(Be, Si)-codoped AlN in the rocksalt structure (16.7% and 16.7% of cation sites, respectively), fully relaxed, single Al32Be8Si8N48 SQS; r2SCAN+rVV10; average Bader charge per Al atom 2.55 e; average Bader charge per Si atom 3.18 e; average Bader charge per Be atom 1.75 e; average Bader charge per N atom -2.52 e
(Mg, Ti)-codoped Al0.75Sc0.25N in the rocksalt structure (8.33% and 8.33% of cation sites, respectively), fully relaxed, single Al28Sc12Ti4Mg4N48 SQS; r2SCAN+rVV10; average Bader charge per Al atom 2.53 e; average Bader charge per Sc atom 1.89 e; average Bader charge per Mg atom 1.71 e; average Bader charge per Ti atom 2.09 e; average Bader charge per N atom -2.26 e
ZrO2:Al,Si (antipolar Pbca, Al = 6.25% of cations, Si = 3.12% of cations, compensating V_O = 1.56% of O sites), fully relaxed, single Zr29Al2SiO63 SQS; r2SCAN+rVV10; average Bader charge per Al atom 2.60 e; average Bader charge per Zr atom 2.69 e; average Bader charge per Si atom 3.30 e; average Bader charge per O atom -1.37 e
layered hexagonal AlN (layers constrained to be planar) co-doped with 8.33% Si on the cation sublattice and 8.33% C on the anion sublattice, fully relaxed, single Al44Si4C4N44 SQS; r2SCAN+rVV10; average Bader charge per Al atom 2.52 e; average Bader charge per Si atom 3.09 e; average Bader charge per N atom -2.52 e; average Bader charge per C atom -3.12 e
rock salt Al0.67Sc0.33N with P on 2.08% of the anion sites, stress-free, one quasi-random Al32Sc16PN47 cell; r2SCAN+rVV10; average Bader charge per Al atom 2.52 e; average Bader charge per Sc atom 1.89 e; average Bader charge per N atom -2.31 e; average Bader charge per P atom -2.24 e
P42/nmc-phase ZrO2 whose cation sites are 12.5% Al and whose O sites are 3.12% vacant, the vacancies compensating the dopant, epitaxially strained to the (001) plane of the polar phase at -2% biaxial strain, in its own lowest-energy orientation, single Zr28Al4O62 SQS; r2SCAN+rVV10 (remark: the tetragonal cell is distorted, and is tetragonal only on average); average Bader charge per Al atom 2.58 e; average Bader charge per Zr atom 2.68 e; average Bader charge per O atom -1.38 e
zinc and molybdenum co-doped zinc blende AlN, 25 at.% Zn and 8.33 at.% Mo on the cation sublattice, fully relaxed, single Al32Zn12Mo4N48 SQS; r2SCAN+rVV10; average Bader charge per Al atom 2.49 e; average Bader charge per Zn atom 1.09 e; average Bader charge per Mo atom 2.26 e; average Bader charge per N atom -2.12 e
non-polar orthorhombic (Pbcn) HfO2 with Al on 6.25% of the cation sites and Ta on 6.25% of the cation sites, clamped to the polar phase's (001) plane at -2% biaxial strain, in its own lowest orientation, one quasi-random Hf28Al2Ta2O64 cell; r2SCAN+rVV10; average Bader charge per Al atom 2.61 e; average Bader charge per Hf atom 2.74 e; average Bader charge per Ta atom 3.05 e; average Bader charge per O atom -1.37 e
(Si, C)-codoped zb-Al0.75Sc0.25N (Si on 8.33% of cation sites, C on 8.33% of anion sites), fully relaxed, single Al32Sc12Si4C4N44 SQS; r2SCAN+rVV10; average Bader charge per Al atom 2.48 e; average Bader charge per Sc atom 1.87 e; average Bader charge per Si atom 3.03 e; average Bader charge per N atom -2.31 e; average Bader charge per C atom -2.98 e
non-polar orthorhombic (Pbcn) Hf0.5Zr0.5O2 with Al on 6.25% of the cation sites and Cl on 3.12% of the anion sites, stress-free, one quasi-random Hf15Zr15Al2O62Cl2 cell; r2SCAN+rVV10; average Bader charge per Al atom 2.59 e; average Bader charge per Hf atom 2.73 e; average Bader charge per Zr atom 2.69 e; average Bader charge per O atom -1.37 e; average Bader charge per Cl atom -0.77 e
beryllium and tin co-doped zinc blende AlN, 8.33 at.% Be and 8.33 at.% Sn on the cation sublattice, fully relaxed, single Al40Be4Sn4N48 SQS; r2SCAN+rVV10; average Bader charge per Al atom 2.49 e; average Bader charge per Sn atom 1.99 e; average Bader charge per Be atom 1.73 e; average Bader charge per N atom -2.39 e